Simulation summary

## wurtzite AlN (P63mc, hexagonal), Ca-Mg pair (Ca_{Al}–Mg_{Al}), charge +1, spin 3/2, about Cs symmetry, nucleus: Ca with 5 N at 2.20 to 2.75 Å, part of the defect, 2.2 Å from the atom with the most spin
HSE06 results
remark: a state with opposed spins is lower; the ground state is unsure; the isotropic part lacks core polarization
⁴³Ca hyperfine tensor eigenvalue of smallest absolute value: -22.8 MHz
intermediate-magnitude principal value of the ⁴³Ca hyperfine tensor: -29.8 MHz
⁴³Ca hyperfine tensor eigenvalue of largest absolute value: -31.1 MHz